## NaNbO2 in P63/mmc, hexagonal
rev-vdW-DF2 results
net moment: 0.00 μB/atom

## PbZn2PI3 in Amm2
r2SCAN+rVV10 results
net moment: 0.00 μB/atom

## CsAuH3 in P42/mnm, tetragonal
r2SCAN+rVV10 results
net moment: 0.00 μB/atom

## ScZrTc4 in P63mc, hexagonal
r2SCAN results
net moment: 0.00 μB/atom

## Pt3SbP in P4mm
r2SCAN results
net moment: 0.00 μB/atom

## monoclinic lanthanum disulphide
r2SCAN results
net moment: 0.00 μB/atom

## YSeI in Pmmn
HSE06+D3 results
net moment: 0.00 μB/atom

## KAs8 in P-3m1, trigonal
r2SCAN results
net moment: 0.00 μB/atom

## PbGaI5 in P4/n
r2SCAN results
net moment: 0.00 μB/atom

## ditellurium chloride (Te2Cl) in Cmcm, orthorhombic
r2SCAN+D4 results
net moment: 0.00 μB/atom

## Mg4Rh2ZnSn in P4/mmm, tetragonal
r2SCAN+rVV10 results
net moment: 0.00 μB/atom

## ScAlGeH in P4/nmm, tetragonal
r2SCAN results
net moment: 0.00 μB/atom

## CaSb3O4Br3 in I4mm, tetragonal
r2SCAN+rVV10 results
net moment: 0.00 μB/atom

## Y4SiSb2Br in Pmmm, orthorhombic
r2SCAN results
net moment: 0.00 μB/atom

## AgGe2SbTe4 in R3m
r2SCAN results
net moment: 0.00 μB/atom

## Rb2SiH6 in Fm-3m, cubic
r2SCAN+rVV10 results
net moment: 0.00 μB/atom

## Lu2NbRu2Ir in P4/mmm, tetragonal
PBEsol results
net moment: 0.00 μB/atom

## SrAcAlO4 in Cmcm, orthorhombic
r2SCAN results
net moment: 0.00 μB/atom

## YRu3B2 in P6/mmm, hexagonal
PBEsol results
net moment: 0.00 μB/atom

## AgI3 in C2
r2SCAN+rVV10 results
net moment: 0.00 μB/atom

## BaMg3S4 in Pm
r2SCAN results
net moment: 0.00 μB/atom

## SrSc2Te4 in P2/m, monoclinic
r2SCAN+rVV10 results
net moment: 0.00 μB/atom

## Ba3SrAs2 in P-3m1, trigonal
r2SCAN results
net moment: 0.00 μB/atom

## CaRh in Pm-3m, cubic
r2SCAN results
net moment: 0.00 μB/atom

## Mg2PdSb in Fm-3m, cubic
r2SCAN results
net moment: 0.00 μB/atom

## Zr3Si2 in P4/mbm
r2SCAN results
net moment: 0.00 μB/atom

## magnesium chlorite (Mg(ClO2)2) in Ccce, orthorhombic
r2SCAN+rVV10 results
net moment: 0.00 μB/atom

## CsNiP in Cmcm
r2SCAN+rVV10 results
net moment: 0.00 μB/atom

## Li5Mg7Au4 in P-43m, cubic
r2SCAN results
net moment: 0.00 μB/atom

## BaSrPt in F-43m
r2SCAN results
net moment: 0.00 μB/atom

## CaZrN2 in I41/amd
r2SCAN results
net moment: 0.00 μB/atom

## FeB-type lanthanum monosilicide in Pnma, orthorhombic
r2SCAN results
net moment: 0.00 μB/atom